First-principles data

r²SCAN+rVV10 predicts that K2Na3SiP3 in #62 has a field gradient Vzz (Si) of 6.53 ×10²¹ V/m² and a field gradient's asymmetry (Si) of 0.10.
r²SCAN gives Cu2ZnSiTeS3 in #8 a field gradient Vzz (Cu) of 2.14 ×10²¹ V/m², a field gradient's asymmetry (Cu) of 0.62, a quadrupole coupling size (Cu) of 11.4 MHz, a highest NQR line (Cu) of 6.05 MHz, a field gradient Vzz (Zn) of 2.77 ×10²¹ V/m² and a field gradient's asymmetry (Zn) of 0.40.